Calculated properties

compound & theory & remark & longest Al-Cl bond length in the adsorbate [angstrom] \\
\hline
Al(N(CH3)2)Cl2(ads) on CoAl(110) terminated by a mixed Al/Co layer & rev-vdW-DF2 & some starts fell apart, so it may be short-lived & 2.33 \\
Al(CH3CH(CH2)CH3)Cl2(ads) on Al3Sc(111) terminated by a mixed Al/Sc layer & rev-vdW-DF2 & - & 2.45 \\